Calculated properties

At the PBEsol level, the band of the Si-O stretch of OH bonded to Si (mixed with the bend of OH bonded to Si; motion of the slab's own bonds; the lower in wavenumber of 2 such; one mode per cell) at the reacting site after the step Zr-O-H* + HfCl4 → Zr-O-HfCl3* + HCl (earlier: ZrCl4 binds at O-H and loses Cl as HCl, then H2O replaces the grafted group's Cl with OH, releasing HCl (three times)) on OH-terminated α-cristobalite SiO2(101) with 4.9 single Si-OH groups per nm² (1.6 nm² supercell) (remark: such values missed their lab check in r2SCAN+rVV10; the product may have lower forms) shows an ω_harm of 897 cm^-1.